crystal; case; theory; remark; result
dimerized Si0.5Ge0.5(100) (2×1) with one Cl adsorbed on every dimer atom; recoil ejection of Cl from the surface, kick 25° from the outward normal at a random open azimuth to the Cl atom, which has 1 Cl-Ge bond to the surface and is outermost, 1.22 nm² cell at 0 K, one trajectory after a recoil of 4.577 eV; r²SCAN molecular dynamics; -; "force pulling the Cl back (at 12.35 fs) 2.37 eV/Å; force pulling the Cl back (at 27.36 fs) 2.01 eV/Å; force pulling the Cl back (at 45.75 fs) 1.36 eV/Å; force pulling the Cl back (at 72.04 fs) 0.46 eV/Å; force pulling the Cl back (at 102.73 fs) 0.15 eV/Å; force pulling the Cl back (at 142.47 fs) 0.08 eV/Å"
initially clean Cu(111) with 4.6 Cl atoms added per nm²; recoil ejection of Cl from the surface, outermost Cl atom with 3 Cl-Cu bonds to the surface, 3.74 eV recoil along the outward surface normal, 0.66 nm² cell, 0 K, single trajectory; r²SCAN molecular dynamics; -; "force pulling the Cl back (at 13.36 fs) 1.84 eV/Å; force pulling the Cl back (at 25.07 fs) 1.74 eV/Å; force pulling the Cl back (at 42.01 fs) 1.33 eV/Å; force pulling the Cl back (at 63.47 fs) 0.73 eV/Å; force pulling the Cl back (at 85.17 fs) 0.38 eV/Å"
amorphous HfO2 with 6.7 OH per nm², then modified (OH replaced by Cl: 0.8 per nm²); recoil ejection of Cl from the surface, outermost Cl atom with 1 Cl-Hf bond to the surface, 6.414 eV recoil along the outward surface normal, 1.19 nm² cell, 0 K, single trajectory; r²SCAN molecular dynamics; "the fragment may still share charge with the slab where its flight was stopped; a learned potential made the glass"; "force pulling the Cl back (at 8.8 fs) 1.69 eV/Å; force pulling the Cl back (at 17.8 fs) 1.71 eV/Å; force pulling the Cl back (at 28.3 fs) 1.40 eV/Å; force pulling the Cl back (at 38.8 fs) 1.12 eV/Å; force pulling the Cl back (at 50.8 fs) 0.90 eV/Å"
Si(100)(2×1) with H–Si–Si–H dimers after replacement of H by Cl to a coverage of 3.4 × 10¹⁴ atoms/cm²; recoil ejection of Cl from the surface, outermost Cl atom with 1 Cl-Si bond to the surface, 5.028 eV recoil along the outward surface normal, 1.18 nm² cell, 0 K, single trajectory; r²SCAN molecular dynamics; -; "force pulling the Cl back (at 10.18 fs) 2.63 eV/Å; force pulling the Cl back (at 22.56 fs) 2.33 eV/Å; force pulling the Cl back (at 37.96 fs) 1.81 eV/Å; force pulling the Cl back (at 55.56 fs) 1.06 eV/Å; force pulling the Cl back (at 79.76 fs) 0.42 eV/Å"